Calculated properties

r2SCAN+U run on Sn₈W₈O₃₃ (#1) finished: weight fraction released as O₂ in the first step = 1.3 %
DFT-r2SCAN run on W₂ReC₃ (#189) finished: volume per atom = 10 Å3/atom